Simulation summary

## MgCa$_5$Li$_8$Si$_4$N$_{12}$ (10-1) [No. 12]
r2SCAN meta-GGA results
surface energy: 0.8 J/m^2

## Os$_3$ReHf$_4$ (110) [No. 229]
r²SCAN+rVV10 results
surface energy: 3.2 J/m^2

## AlGaMo (118) [No. 141]
r2SCAN meta-GGA results
surface energy: 2.1 J/m^2

## Ir$_2$Nd$_2$BaH$_{12}$Te (11-2) [No. 12]
r2SCAN meta-GGA results
remark: perhaps lowered by a distortion
surface energy: 0.5 J/m^2

## TcP [Pnma], (102) surface
r2SCAN meta-GGA results
surface energy: 1.9 J/m^2

## Be$_{27}$PoS$_{26}$ (10-14) [No. 160]
r2SCAN meta-GGA results
surface energy: 0.7 J/m^2

## Os$_2$W$_3$SiC (100) [No. 227]
GGA-PBEsol results
surface energy: 3.0 J/m^2

## MgAs [Pbca], (001) surface
r2SCAN meta-GGA results
surface energy: 0.6 J/m^2

## B2 MnNi [Pm-3m], (210) surface
r2SCAN meta-GGA results
surface energy: 2.2 J/m^2

## cubic CdSe (100) [No. 216]
r2SCAN meta-GGA results
surface energy: 0.5 J/m^2

## CoOs3Si4 [Im-3m], (321) surface
r2SCAN meta-GGA results
surface energy: 1.7 J/m^2

## AlBe$_3$CuO$_5$ (01-11) [No. 156]
r2SCAN meta-GGA results
remark: may be polar
surface energy: 1.6 J/m^2

## La2Pt5B2 [P4/mmm], (001) surface
r2SCAN meta-GGA results
surface energy: 0.7 J/m^2

## HgBe4Te5 [I-4], (120) surface
r²SCAN+rVV10 results
surface energy: 0.5 J/m^2

## Zn$_3$CuMg$_2$ (20-21) [No. 194]
r2SCAN meta-GGA results
surface energy: 1.2 J/m^2

## Mg2TiO3 [P-6m2], (10-10) surface
r2SCAN meta-GGA results
remark: may be polar
surface energy: 1.8 J/m^2

## MnCuCs$_2$Se$_2$S$_2$ (010) [No. 43]
r2SCAN meta-GGA results
surface energy: 0.1 J/m^2

## SrLi$_8$ (110) [No. 139]
r2SCAN meta-GGA results
surface energy: 0.4 J/m^2

## Ni$_2$V$_3$Si (311) [No. 227]
r2SCAN meta-GGA results
surface energy: 2.5 J/m^2

## Sr$_{16}$Ge$_3$As$_2$Te$_7$ (010) [No. 1]
r²SCAN+rVV10 results
surface energy: 0.6 J/m^2

## ZnCdTe$_2$ (103) [No. 122]
r²SCAN+rVV10 results
surface energy: 0.5 J/m^2

## CuLu$_2$LiSe$_4$ (10-2) [No. 10]
r²SCAN+rVV10 results
surface energy: 0.6 J/m^2

## Zr2S [Pnnm], (100) surface
r²SCAN+rVV10 results
surface energy: 1.5 J/m^2

## AlAs (110) [No. 136]
r2SCAN meta-GGA results
surface energy: 0.8 J/m^2

## Th5Ag2Sb [I4/mcm], (103) surface
r²SCAN+rVV10 results
surface energy: 1.4 J/m^2

## Na2ZnSnO4 [Pc], (110) surface
r2SCAN meta-GGA results
remark: may be polar
surface energy: 0.7 J/m^2

## Tl2Mn2O7 [Fd-3m], (211) surface
r2SCAN meta-GGA results
surface energy: 1.3 J/m^2

## Hf$_2$ScSr$_2$ON$_4$ (10-17) [No. 160]
r2SCAN meta-GGA results
surface energy: 1.1 J/m^2

## Ti$_5$Si$_3$C (0001) [No. 193]
r2SCAN meta-GGA results
surface energy: 2.2 J/m^2

## Mg2PaN3 [C2/m], (131) surface
r2SCAN meta-GGA results
surface energy: 0.9 J/m^2

## Zr$_2$HfN$_4$ (100) [No. 122]
r2SCAN meta-GGA results
remark: may be polar
surface energy: 2.0 J/m^2

## Au$_3$Cu$_7$Pt$_2$Y (031) [No. 44]
r2SCAN meta-GGA results
surface energy: 1.4 J/m^2